When YAlSe3 (Pm) is calculated with r2SCAN+rVV10, the electron density of states mass is 0.64 m_e, the effective density of conduction states at 300 K is 1.3e+19 per cm³, the distance to the next conduction band is 0.53 eV, the hole mass is 0.75 m_e, the hole density of states mass is 1.7 m_e and the effective density of valence states at 300 K is 5.5e+19 per cm³.
We ran r2SCAN+rVV10 on PbGa2Cl2F6 (P-3m1) and found that its electron density of states mass is 0.96 m_e, its effective density of conduction states at 300 K is 2.4e+19 per cm³, its distance to the next conduction band is 1.62 eV, its hole mass is 35 m_e, its hole density of states mass is 29 m_e and its effective density of valence states at 300 K is 3.9e+21 per cm³.
When C24H20Cl2O2 (#2) is calculated with r2SCAN+rVV10, the electron density of states mass is 3.6 m_e, the effective density of conduction states at 300 K is 1.7e+20 per cm³, the distance to the next conduction band is 0.06 eV, the hole mass is 5.9 m_e, the hole density of states mass is 6.7 m_e and the effective density of valence states at 300 K is 4.4e+20 per cm³.
When cubic rubidium zinc fluoride is calculated with DFT (r2SCAN), the electron density of states mass is 0.44 m_e, the effective density of conduction states at 300 K is 7.3e+18 per cm³, the distance to the next conduction band is 4.61 eV, the hole mass is 1.3 m_e, the hole density of states mass is 8.2 m_e and the effective density of valence states at 300 K is 5.9e+20 per cm³.